DFT results

| Formula | Space group | Theory | Remark | Result | measured |
|---|---|---|---|---|---|
| SrTe2 | I4/mcm | Boltzmann equation in r2SCAN+rVV10 | - | Wigner coherence term as a fraction of the total lattice thermal conductivity at 300 K (r2SCAN, Boltzmann transport) 5.00 %; highest-to-lowest directional ratio of lattice thermal conductivity κl at 300 K obtained by solving the BTE with r2SCAN force constants 1.17; lowest principal lattice thermal conductivity at 300 K from the phonon Boltzmann equation with r2SCAN force constants 1.79 W/m-K; average phonon linewidth-to-frequency ratio at 300 K from the Boltzmann transport equation with r2SCAN 2.30 %; average lattice thermal conductivity at 300 K from the Boltzmann transport equation with r2SCAN 1.99 W/m-K | - |
| Ti4BN2 | Cmcm | r2SCAN | - | shear modulus μ 146 GPa; modulus of elasticity in tension 362 GPa | - |
| Lu2Si2O7 | C2/m | r2SCAN | - | density ρ 6.24 g/cm3; energy above the lowest-energy combination of other phases -20 meV/atom; energy of cohesion 6.93 eV atom⁻¹ | density 6.23 g/cm³ (thortveitite type, monoclinic) |
| BaV4O9 | P2/c | Boltzmann equation in r2SCAN+U | without scattering by spins | lattice thermal conductivity anisotropy κ_max/κ_min at 300 K (r2SCAN+U, BTE) 2.40; lowest directional κL at 300 K (r2SCAN+U, phonon BTE) 1.86 W/m-K; Tr(κph)/3 at 300 K from the phonon Boltzmann equation at the r2SCAN+U level 3.58 W/m-K | - |
| ZnHfO3 | R-3 | PBE0 | - | computed minimum direct band gap 6.66 eV; bandgap calculated with spin–orbit coupling (SOC) 6.42 eV; density ρ 8.35 g/cm3; energy above the lowest-energy combination of other phases 118 meV/atom | - |
| Cu2SrGeS4 | P3_221 | r2SCAN | - | computed band gap 1.53 eV | Cu2SrGeS4 (trigonal): band gap 2.8 eV |
| La5Si3O(1 0 0) surface | I4/mcm | r2SCAN | - | surface formation energy 0.79 J m-2 | - |
| ordered CdTe0.75Se0.25 | Pmm2 | r2SCAN+rVV10 | - | a-axis lattice thermal conductivity at 300 K (r2SCAN, phonon BTE) 3.91 W/m-K; κL along b at 300 K (r2SCAN, phonon BTE) 3.47 W/m-K; κL,c(300 K) from DFT (r2SCAN) + phonon BTE 3.60 W/m-K; mean free path above which phonons carry half of the heat at 300 K (Boltzmann transport, r²SCAN) 126.5 nm; average lattice thermal conductivity κL at 300 K without isotope scattering (Boltzmann transport equation, r2SCAN) 3.69 W/m-K; four-phonon contribution to the total scattering rate of heat-carrying phonons at 300 K (dispersion-corrected r2SCAN) 30.3 % | - |
| Mg2Cs2Te3 | C2/m | an independent-particle absorption spectrum (r2SCAN+rVV10, shifted to HSE06's gap) | - | computed absorption onset relative to the band gap 0.73 eV; birefringence Δn at 589 nm 0.025; refractive index at a wavelength of 589 nm 2.28 | - |
| Zr2Si | I4/mcm | r2SCAN | - | transport spin polarization (negative if minority spins dominate) 0.00 %; lowest plasma frequency ωp along any direction 2.77 eV; ωp (maximum over directions) 4.69 eV; bulk resistivity times mean free path, ρ0λ 19.5 10⁻¹⁶ Ω m²; ρλ along the best axis 11.9 10⁻¹⁶ Ω m²; ρ0λ along the worst transport axis 28.7 10⁻¹⁶ Ω m² | - |
| MnCo3Ge2 | Pmma | r2SCAN | - | density ρ 8.67 g/cm3; energy above the lowest-energy combination of other phases 182 meV/atom; energy of cohesion 4.23 eV atom⁻¹; electronic density of states at the Fermi level N(EF) 0.47 per eV per atom | - |
| rock salt SrO | - | r2SCAN | - | a-axis lattice thermal conductivity at 600 K (r2SCAN, phonon BTE) 5.91 W/m-K; κL along b at 600 K (r2SCAN, phonon BTE) 5.91 W/m-K; κL,c(600 K) from DFT (r2SCAN) + phonon BTE 5.91 W/m-K; mean free path above which phonons carry half of the heat at 600 K (Boltzmann transport, r²SCAN) 39.7 nm; average lattice thermal conductivity κL at 600 K without isotope scattering (Boltzmann transport equation, r2SCAN) 5.91 W/m-K; four-phonon contribution to the total scattering rate of heat-carrying phonons at 600 K (BTE, r2SCAN) 20.0 % | - |